Simulation summary

formula & symmetry & system & theory & remark & result \\
\hline
bixbyite diindium trioxide & - & As_i migration, charge state +3 & r2SCAN meta-GGA & this method missed its lab check & migration barrier (in all three dimensions) 1.62 eV \\
zinc-blende ZnTe & - & v_Zn-mediated Li_Zn diffusion, charge state -3 & HSE06 hybrid DFT & The guest and the vacancy have formal charges of one sign, so they may repel, and be kept together only by the definition & migration barrier (in all three dimensions) 1.20 eV; top of the highest hop in which the guest moves 0.45 eV \\
wurtzite aluminium nitride & - & Hf_i migration, charge state +2 & RPA+ on HSE06's orbitals & this method missed its lab check & migration barrier (within the (0 0 1) plane) 2.30 eV \\
MgV2O5 & Cmcm & Mg migration by the vacancy mechanism, charge: 2, path: the easiest & r²SCAN+U on a learned potential's paths & - & migration barrier 0.93 eV \\